| formula | case | theory | remark | ΔE‡_el (separated reactants → TS1, Si-F bond formation) [kJ mol⁻¹] |
|---|---|---|---|---|
| Si–O bond cleavage in SiF3-OSiH3 (a cluster model of SiO2) by F⁻ in aqueous solution | no further explicit waters, etchant at 1 mol/L, associative path | ωB97M-V/SMD//B3LYP-D4 | this method missed its lab check; the vibrations don't confirm a saddle; with so few waters the separated reactants lie too high, so the etchant seems too reactive | -5.7 |